Calculated properties

| Formula | Case | Theory | Remark | Result |
|---|---|---|---|---|
| gallium antimonide | W interstitial defect (W_i) | DD-RSH-CAM | a lower state may be missing; a charge may not be stable; a further charge may be stable; this method missed its lab check | most positive thermodynamically stable charge state 2 e |
| one lead atom on an unsupported 1H-phase MoSe2 monolayer with one selenium vacancy on the upper side | - | RPBE on r2SCAN+rVV10 geometries | not checked against measurements | penetration barrier from above, relative to the landing site 6.39 eV; energy barrier for penetration through the sheet from below, measured from the landing site 4.59 eV |